Calculated properties

crystal	functional	remark	segregation energy from the energetically most favorable site in bulk rhodium (negative if exothermic) [eV]
Al diffusion along the Σ7 (321)[-111] symmetric tilt grain boundary in fcc Rh	PBEsol	the same calculation in r2SCAN missed its lab check	-0.19